Computed values

r2SCAN meta-GGA run on CrFe2Ru in P4/mmm, #123 finished: average partial charge on chromium by Bader partitioning = 0.66 e, average partial charge on iron by Bader partitioning = 0.09 e, average partial charge on ruthenium by Bader partitioning = -0.84 e
r2SCAN meta-GGA run on Ca5YPt6 in Cmmm, #65 finished: average partial charge on calcium by Bader partitioning = 1.37 e, average partial charge on yttrium by Bader partitioning = 1.78 e, average partial charge on platinum by Bader partitioning = -1.44 e
r2SCAN meta-GGA run on Ca2AlOsO6 in P21/c, #14 finished: average partial charge on calcium by Bader partitioning = 1.60 e, average partial charge on aluminum by Bader partitioning = 2.60 e, average partial charge on osmium by Bader partitioning = 2.32 e, average partial charge on oxygen by Bader partitioning = -1.35 e
r2SCAN+rVV10 run on Cs2Tl2Sb in C2/c, #15 finished: average partial charge on cesium by Bader partitioning = 0.68 e, average partial charge on thallium by Bader partitioning = -0.22 e, average partial charge on antimony by Bader partitioning = -0.92 e
r2SCAN meta-GGA run on Sc4MgRh2Zn in R-3m, #166 finished: average partial charge on scandium by Bader partitioning = 1.46 e, average partial charge on magnesium by Bader partitioning = 1.29 e, average partial charge on rhodium by Bader partitioning = -3.00 e, average partial charge on zinc by Bader partitioning = -1.12 e
r2SCAN+rVV10 run on Hg3Se2S in Cc, #9 finished: average partial charge on mercury by Bader partitioning = 0.48 e, average partial charge on selenium by Bader partitioning = -0.43 e, average partial charge on sulfur by Bader partitioning = -0.58 e
r2SCAN+U run on NaWF6 in C2/m, #12 finished: average partial charge on sodium by Bader partitioning = 0.92 e, average partial charge on tungsten by Bader partitioning = 3.21 e, average partial charge on fluorine by Bader partitioning = -0.69 e
r2SCAN+U run on CaCuMg6O8 in P4/mmm, #123 finished: average partial charge on calcium by Bader partitioning = 1.48 e, average partial charge on copper by Bader partitioning = 1.10 e, average partial charge on magnesium by Bader partitioning = 1.75 e, average partial charge on oxygen by Bader partitioning = -1.63 e
r2SCAN+rVV10 run on C18H13Cl2N3OS in P-1, #2 finished: average partial charge on carbon by Bader partitioning = 0.19 e, average partial charge on hydrogen by Bader partitioning = 0.06 e, average partial charge on oxygen by Bader partitioning = -1.16 e, average partial charge on nitrogen by Bader partitioning = -0.95 e, average partial charge on sulfur by Bader partitioning = 0.32 e, average partial charge on chlorine by Bader partitioning = -0.24 e
r2SCAN meta-GGA run on La2Pt4SnGe3 in P-4m2 finished: average partial charge on lanthanum by Bader partitioning = 1.66 e, average partial charge on platinum by Bader partitioning = -1.16 e, average partial charge on tin by Bader partitioning = 0.57 e, average partial charge on germanium by Bader partitioning = 0.24 e
r2SCAN meta-GGA run on BaMg2Ag in Cmcm, #63 finished: average partial charge on barium by Bader partitioning = 1.07 e, average partial charge on magnesium by Bader partitioning = 0.78 e, average partial charge on silver by Bader partitioning = -2.63 e
r2SCAN meta-GGA run on KNaNdNbO5 in P4/nmm, #129 finished: average partial charge on potassium by Bader partitioning = 0.85 e, average partial charge on sodium by Bader partitioning = 0.87 e, average partial charge on neodymium by Bader partitioning = 2.24 e, average partial charge on niobium by Bader partitioning = 2.70 e, average partial charge on oxygen by Bader partitioning = -1.33 e
r2SCAN+rVV10 run on CoFeSe2 in P-4m2 finished: average partial charge on cobalt by Bader partitioning = 0.50 e, average partial charge on iron by Bader partitioning = 0.85 e, average partial charge on selenium by Bader partitioning = -0.68 e
r2SCAN meta-GGA run on Ba2Ir3SbO12 in C2, #5 finished: average partial charge on barium by Bader partitioning = 1.70 e, average partial charge on iridium by Bader partitioning = 2.12 e, average partial charge on antimony by Bader partitioning = 3.04 e, average partial charge on oxygen by Bader partitioning = -1.07 e
r2SCAN meta-GGA run on Ca4RhIr in C2/c, #15 finished: average partial charge on calcium by Bader partitioning = 1.21 e, average partial charge on rhodium by Bader partitioning = -2.02 e, average partial charge on iridium by Bader partitioning = -2.80 e
r2SCAN meta-GGA run on PdAg4Au7 in P-1 finished: average partial charge on palladium by Bader partitioning = 0.03 e, average partial charge on silver by Bader partitioning = 0.24 e, average partial charge on gold by Bader partitioning = -0.14 e
r2SCAN+U run on Ra3Y2Cu2PtO10 in C2/m, #12 finished: average partial charge on radium by Bader partitioning = 1.61 e, average partial charge on yttrium by Bader partitioning = 2.20 e, average partial charge on copper by Bader partitioning = 1.05 e, average partial charge on platinum by Bader partitioning = 1.45 e, average partial charge on oxygen by Bader partitioning = -1.28 e
r2SCAN meta-GGA run on BaSr4Nb5O15 in P4/mmm, #123 finished: average partial charge on barium by Bader partitioning = 1.55 e, average partial charge on strontium by Bader partitioning = 1.63 e, average partial charge on niobium by Bader partitioning = 2.48 e, average partial charge on oxygen by Bader partitioning = -1.37 e
r2SCAN meta-GGA run on MgPdAl3 in Pnma, #62 finished: average partial charge on magnesium by Bader partitioning = 1.53 e, average partial charge on palladium by Bader partitioning = -3.77 e, average partial charge on aluminum by Bader partitioning = 0.75 e
r2SCAN+rVV10 run on C7H12N4O3S in P21 finished: average partial charge on carbon by Bader partitioning = 0.28 e, average partial charge on hydrogen by Bader partitioning = 0.37 e, average partial charge on oxygen by Bader partitioning = -1.35 e, average partial charge on nitrogen by Bader partitioning = -1.36 e, average partial charge on sulfur by Bader partitioning = 3.16 e
r2SCAN+rVV10 run on La4Ni4Bi3Sb5 in P-4m2, #115 finished: average partial charge on lanthanum by Bader partitioning = 1.50 e, average partial charge on nickel by Bader partitioning = -0.34 e, average partial charge on bismuth by Bader partitioning = -0.47 e, average partial charge on antimony by Bader partitioning = -0.64 e
r2SCAN meta-GGA run on Ag6Zn12Al in R-3 finished: average partial charge on silver by Bader partitioning = -0.43 e, average partial charge on zinc by Bader partitioning = 0.11 e, average partial charge on aluminum by Bader partitioning = 1.24 e
r2SCAN meta-GGA run on Sr3OS2 in P-3m1, #164 finished: average partial charge on strontium by Bader partitioning = 1.52 e, average partial charge on oxygen by Bader partitioning = -1.55 e, average partial charge on sulfur by Bader partitioning = -1.51 e
r2SCAN meta-GGA run on Sc2V2Ge2C in I4/mmm finished: average partial charge on scandium by Bader partitioning = 1.56 e, average partial charge on vanadium by Bader partitioning = 1.09 e, average partial charge on germanium by Bader partitioning = -1.68 e, average partial charge on carbon by Bader partitioning = -1.93 e
r2SCAN meta-GGA run on PdV3S6 in P-1, #2 finished: average partial charge on palladium by Bader partitioning = 0.50 e, average partial charge on vanadium by Bader partitioning = 1.54 e, average partial charge on sulfur by Bader partitioning = -0.85 e
r2SCAN meta-GGA run on Sc6PdAl5 in Cmmm, #65 finished: average partial charge on scandium by Bader partitioning = 1.37 e, average partial charge on palladium by Bader partitioning = -1.84 e, average partial charge on aluminum by Bader partitioning = -1.27 e
r2SCAN meta-GGA run on Y2NiIrAl in Imm2, #44 finished: average partial charge on yttrium by Bader partitioning = 1.60 e, average partial charge on nickel by Bader partitioning = -1.45 e, average partial charge on iridium by Bader partitioning = -2.70 e, average partial charge on aluminum by Bader partitioning = 0.94 e
r2SCAN meta-GGA run on La2MnFeSi4 in Amm2, #38 finished: average partial charge on lanthanum by Bader partitioning = 1.45 e, average partial charge on manganese by Bader partitioning = 0.35 e, average partial charge on iron by Bader partitioning = -0.09 e, average partial charge on silicon by Bader partitioning = -0.79 e
r2SCAN meta-GGA run on Sc8P3Te4S in R-3m, #166 finished: average partial charge on scandium by Bader partitioning = 1.61 e, average partial charge on phosphorus by Bader partitioning = -2.02 e, average partial charge on tellurium by Bader partitioning = -1.30 e, average partial charge on sulfur by Bader partitioning = -1.64 e
r2SCAN meta-GGA run on BaMg11Pd in C2/m, #12 finished: average partial charge on barium by Bader partitioning = 1.01 e, average partial charge on palladium by Bader partitioning = -5.18 e
r2SCAN meta-GGA run on Ba5PtAg2O in Cmc21, #36 finished: average partial charge on barium by Bader partitioning = 1.17 e, average partial charge on platinum by Bader partitioning = -1.70 e, average partial charge on silver by Bader partitioning = -1.34 e, average partial charge on oxygen by Bader partitioning = -1.46 e
r2SCAN+rVV10 run on C12H16Cl2MnN2O3 in P-1, #2 finished: average partial charge on nitrogen by Bader partitioning = -1.37 e, average partial charge on hydrogen by Bader partitioning = 0.22 e, average partial charge on manganese by Bader partitioning = 1.49 e, average partial charge on carbon by Bader partitioning = 0.25 e, average partial charge on oxygen by Bader partitioning = -1.23 e, average partial charge on chlorine by Bader partitioning = -0.75 e